Simulation summary

| Crystal | Space group | System | Functional | Remark | Defect formation energy [eV] |
|---|---|---|---|---|---|
| Sr2NbO4 | I4/mmm | neutral Nb vacancy, 35-atom cell, from the pure elements | OFR2 | doubtful: it includes the strain energy of another functional's geometry | 0.99 |